Q: What does r2SCAN+rVV10 give for Li3As (space group P63/mmc)?
A: The calculated band gap is 1.00 eV.

Q: What does r2SCAN+rVV10 give for CoAlCrBSe₆ (space group #2)?
A: The calculated band gap is 0.00 eV.

Task: estimate the hybrid DFT (HSE06) result for nickel metaborate (space group #15).
Answer: calculated band gap 5.32 eV

Task: estimate the DFT (r2SCAN) result for CoNi₃ (space group #51).
Answer: calculated band gap 0.00 eV

Task: estimate the r2SCAN+U result for RbCuCoO₂ (space group #4).
Answer: calculated band gap 1.33 eV

Q: What does hybrid DFT (HSE06) give for SrMn₂GaAsO₃ (space group #107)?
A: The calculated band gap is 1.24 eV.

Task: estimate the r2SCAN+rVV10 result for YCrNbO₇ (space group #14).
Answer: calculated band gap 2.86 eV

Q: What does hybrid DFT (HSE06) give for SrSnTa₂O₇ (space group #46)?
A: The calculated band gap is 1.48 eV.

Q: What does DFT (r2SCAN) give for BaMnSc₂S₅ (space group #11)?
A: The calculated band gap is 1.63 eV.

Task: estimate the DFT (r2SCAN) result for ZrMn₂CoIr₄Ga₂ (space group #123).
Answer: calculated band gap 0.00 eV

Q: What does hybrid DFT (HSE06) give for Cs2TlMnBr3Cl3 (space group I4/mmm)?
A: The calculated band gap is 1.39 eV.

Task: estimate the DFT (r2SCAN) result for Fe3Al4Si (space group C2/c).
Answer: calculated band gap 0.00 eV

Task: estimate the DFT (r2SCAN) result for La3V4O12 (space group Pm).
Answer: calculated band gap 0.21 eV

Q: What does r2SCAN+rVV10 give for GdHBr (space group #166)?
A: The calculated band gap is 0.00 eV.

As measured, TiO2 (TiO2(B)) has a band gap of 3.0 eV (n-type).
Task: estimate the hybrid DFT (HSE06) result for titanium dioxide (space group #5).
Answer: calculated band gap 4.40 eV

Q: What does r2SCAN+U give for Cu15CoFe2Sc18O39 (space group P-62m)?
A: The calculated band gap is 0.68 eV.